Task: estimate the HSE06 hybrid DFT result for RuCuAg2Co2 (C2/m) (remark: doubtful: it includes the strain energy of another functional's geometry).
Answer: E_form 0.26 eV per atom

Q: What does WC give for NbZrNO3 (P21) (remark: doubtful: it includes the strain energy of another functional's geometry)?
A: The E_form is -2.77 eV per atom.

Q: What does optB88-vdW give for Sn3AlZn4SrBa (I212121) (remark: doubtful: it includes the strain energy of another functional's geometry)?
A: The E_form is -0.40 eV per atom.

Q: What does WC give for AuMoZr2 (P4/mmm) (remark: doubtful: it includes the strain energy of another functional's geometry)?
A: The E_form is -0.36 eV per atom.

Q: What does r2SCAN meta-GGA give for Zn3CuAu2Sc3 (P-62m)?
A: The E_form is -0.59 eV per atom.

Q: What does HSE06 hybrid DFT give for Zn4Ir4Y3LaCa4 (C2)?
A: The E_form is -0.50 eV per atom.

Q: What does GAM give for Y5Ru4Ga (P4/mmm) (remark: doubtful: it includes the strain energy of another functional's geometry)?
A: The E_form is -0.25 eV per atom.

Q: What does AM05 give for Ir5Ru7 (P3m1)?
A: The E_form is -0.03 eV per atom.

Q: What does DFT-LDA give for CaSr2AsPO8 (R3m) (remark: doubtful: it includes the strain energy of another functional's geometry)?
A: The E_form is -2.86 eV per atom.

Q: What does DFT (PBEsol) give for Pd6Sc3LuY2 (Immm)?
A: The E_form is -0.86 eV per atom.

Q: What does r²SCAN+SOC give for AlBaSiF (P4/nmm) (remark: doubtful: it includes the strain energy of another functional's geometry)?
A: The E_form is -1.82 eV per atom.

Q: What does DFT-LDA give for Ni9PtFeMn (Amm2) (remark: doubtful: it includes the strain energy of another functional's geometry)?
A: The E_form is 0.00 eV per atom.

Q: What does DFT (PBEsol) give for Pt3Ir (P4/nmm)?
A: The E_form is 0.01 eV per atom.

Task: estimate the DFT (PBEsol) result for Mg3SeTe2 (Cc).
Answer: E_form -0.95 eV per atom

Task: estimate the HSE06 hybrid DFT result for Al3Fe2Mn (P4/mmm) (remark: doubtful: it includes the strain energy of another functional's geometry).
Answer: E_form 0.14 eV per atom

Q: What does DFT-LDA give for PdNbHf (P4/nmm) (remark: doubtful: it includes the strain energy of another functional's geometry)?
A: The E_form is -0.44 eV per atom.

Q: What does HSE06 hybrid DFT give for GaAu2Y3 (P4/mmm) (remark: doubtful: it includes the strain energy of another functional's geometry)?
A: The E_form is -0.83 eV per atom.

Q: What does PET-MAD-S 1.6 (machine-learned potential) give for A15 Nb3Ga (Pm-3n)?
A: The E_form is -0.25 eV per atom.

Task: estimate the DFT (PBEsol) result for Pt3S2Se2Te2 (C2/m).
Answer: E_form -0.38 eV per atom

Q: What does r²SCAN+D3(BJ)-ATM give for RuHfSi (Pnma)?
A: The E_form is -0.99 eV per atom.

Task: estimate the PET-OMAD-S (machine-learned potential) result for Zn4Ir2Ca (I4/mmm).
Answer: E_form -0.29 eV per atom

Task: estimate the PET-OMat-S (machine-learned potential) result for CuSbTe (Pnma).
Answer: E_form -0.05 eV per atom

Q: What does HSE06 hybrid DFT give for Ta6Mo (R-3) (remark: doubtful: it includes the strain energy of another functional's geometry)?
A: The E_form is -0.05 eV per atom.

Task: estimate the HSE06 hybrid DFT result for SnPbRb2GeSe4 (Cm).
Answer: E_form -0.73 eV per atom

Task: estimate the PET-OMat-S (machine-learned potential) result for GaPt6Ba2As (R-3m).
Answer: E_form -0.67 eV per atom

Task: estimate the r²SCAN+rVV10 result for In3ScCa2O8 (Cm) (remark: doubtful: it includes the strain energy of another functional's geometry).
Answer: E_form -2.67 eV per atom

Task: estimate the r2SCAN meta-GGA result for GaIn2Mg6 (Immm).
Answer: E_form -0.09 eV per atom

Q: What does HSE06 hybrid DFT give for SrLa4Pt4 (I4/m) (remark: doubtful: it includes the strain energy of another functional's geometry)?
A: The E_form is -1.10 eV per atom.

Q: What does r2SCAN meta-GGA give for Zr3O (R-3c)?
A: The E_form is -1.53 eV per atom.

Q: What does DFT (PBEsol) give for ZrTa7Al4C4 (Cm)?
A: The E_form is -0.61 eV per atom.

Q: What does DFT-LDA give for Rh2Cr (Cmcm)?
A: The E_form is -0.12 eV per atom.

Q: What does WC give for Ga2Ni2Ca (P4/nmm)?
A: The E_form is -0.44 eV per atom.